DFT results

tetragonal ordered PbZr0.5Ti0.5O3 [P4mm, #99] (ε_[110] = +1%, uniaxial) was studied in GGA-PBE, where its ΔE vs. the undeformed cell equals 0.686 meV atom⁻¹ and its uniaxial stress (tension positive) equals 1.397 GPa.